First-principles data

AlB2-type titanium diboride (#191), neutral O at an interstitial site (O_{i}), supercell size: 24 atoms / DFT (r2SCAN) / electronic DOS in a window of about ±0.4 eV centered on the Fermi energy 0.176 states/eV per atom
Al2AsIn3P4 (#8) / SevenNet-0 (machine-learned potential) / formation energy from the elements -0.37 eV atom⁻¹
As2Cd2Sr (#164), (0001) surface, t_film = 7.3 Å / PBE+D3 / valence band maximum below the vacuum level 4.14 eV
AlN5Sc4 (#12), neutral N vacancy (V_{N}) (next to 1 Al and 5 Sc), pure-element reservoirs, 30-atom supercell / DFT (PBE) / defect formation energy 3.16 eV
NP3Ta2Ti2 (#139) / DFT-LDA (remark: doubtful: the cell and its end members may not have kept one structure) / TaTiN2–TaTiP2 mixing energy (P4/mmm endmembers as reference) 205.3 meV/atom
Sb2Se2Te (#160) / PBE0@PBE (remark: doubtful: the step to a band edge, which was taken from another method's bands, may not hold here) / theoretical energy band gap 0.66 eV
thortveitite-type indium disilicate / DFT (PBEsol) (remark: doubtful: it includes the strain energy of another functional's geometry) / formation energy from the elements -2.27 eV atom⁻¹
rock salt cesium iodide, (110) surface, t_film = 11.1 Å / DFT (PBE) / specific surface energy 0.13 J/m^2
alpha-PbO2-type titanium dioxide, (100) surface, t_film = 9.1 Å / revPBE / EA 5.16 eV; vs expt.: TiO2 (phase not stated): electron affinity 4.2 eV (approximate, solar cell photoanode)
AlGa5N6 (#157) / MACE-MPA-0 (machine-learned potential) / bulk modulus B 158 GPa
rock-salt HfC (Fm-3m), (001) surface, 11.6 Å film / DFT (PBE) / work function φ 4.16 eV; vs expt.: HfC (Fm-3m): work function 3.4 eV
HfSn3O8 (C2/m) / HSE06@PBE / theoretical largest energy gap near the Fermi level 3.708 eV / theoretical energy gap between occupied and unoccupied states 3.708 eV
ferroelectric sodium nitrite, (010) surface, t_film = 13.6 Å / DFT (r2SCAN) / avg. NN distance r_NN 1.540 Å / vertical distance between the film's topmost and bottommost nuclei 12.89 Å / shortest nearest-neighbor distance 1.242 Å
Al2CoIr, (110)-oriented slab, approximately 8 Å thick, with Ag on the outermost Al sites / DFT (r2SCAN) (remark: doubtful) / work function φ 4.67 eV
monoclinic AlNbO4 (C2/m), (100) surface, 17.4 Å film / DFT (PBEsol) / valence band maximum below the vacuum level 7.69 eV
AgCuO (#67), neutral Cu antisite on the Ag site (Cu_{Ag}), supercell size: 24 atoms / DFT-LDA / theoretical largest energy gap near the Fermi level 0.205 eV / theoretical energy gap between occupied and unoccupied states 0.205 eV
Cd2MgS4Zn (#156), neutral S vacancy (V_{S}) (next to 1 Mg and 3 Zn), pure-element reservoirs, 32-atom supercell / DFT (r2SCAN) / defect formation energy 4.28 eV
F8FeMg3 (#65), neutral F vacancy (V_{F}) (site 3 of 3), pure-element reservoirs, 24-atom supercell / DFT (PBEsol) / defect formation energy 5.83 eV
Co4NiSi10 (#166) / DFT (PBEsol) (remark: doubtful: it includes the strain energy of another functional's geometry) / formation energy from the elements -0.54 eV atom⁻¹
IrCoGeSi (P21), neutral Si vacancy, 32-atom cell, from the pure elements / DFT (PBEsol) / defect formation energy 1.83 eV
HfO4Zr (#11) / PET-MAD-S 1.6+D3(BJ) (machine-learned potential) / volume 11.6 Å³/atom
BeCdS4Zn2 (#156), neutral Cd vacancy (V_{Cd}), pure-element reservoirs, 32-atom supercell / DFT (PBEsol) / defect formation energy 2.91 eV
CHf2N2Ti (#139), neutral C vacancy (V_{C}), supercell size: 30 atoms / DFT (r2SCAN) / electronic DOS in a window of about ±0.4 eV centered on the Fermi energy 0.291 states/eV per atom
Cu2Sb2Sr (#129), neutral Cu antisite on the Sb site (Cu_{Sb}) (4-fold site), supercell size: 30 atoms / rSCAN / electronic DOS in a window of about ±0.4 eV centered on the Fermi energy 0.259 states/eV per atom
H4MnO2Cl2 (C2/m), S substituting for Cl, 1 in 8 / DFT (r2SCAN) (remark: not the ground state) / length of lattice vector a 7.349 Å / cell parameter along the b axis 8.593 Å / c 3.660 Å / average of the 2 shortest interatomic distances from the doping site 2.198 Å / ΔV/V (per-atom volumes) -1.715 %
GaIn2P3 (#36) / DFT (PBEsol) / theoretical energy band gap 0.95 eV
Ge2Hf3 (#127), (100) surface, t_film = 7.1 Å / DFT (PBE) (remark: doubtful: it includes the strain energy of another functional's geometry) / specific surface energy 2.17 J/m^2
ZnLa2TiO6 (R-3) / DFT (PBE) / length of lattice vector a 5.676 Å / c 13.55 Å
MnS (manganese sulfide) (#225), (001) surface, t_film = 7.4 Å / DFT (PBEsol) (remark: not the ground state) / work function φ 4.36 eV
BaSrC4N4S4 (C2) / PBE0 / theoretical energy band gap 5.65 eV
HfO8Ti2Zr (#44), substitutional vanadium impurity at the Ti site (site 2 of 2), 1 in every 6 substituted / DFT (PBEsol) (remark: doubtful) / total spin moment m_s of the cell 0.998 Bohr magnetons
CuCNSe (R3m), P substituting for Se, 1 in 8 / DFT (PBEsol) / length of lattice vector a 3.953 Å / c 16.70 Å / average distance from the dopant atom to the nearest neighboring atom 1.733 Å / ΔV/V (per-atom volumes) -2.034 %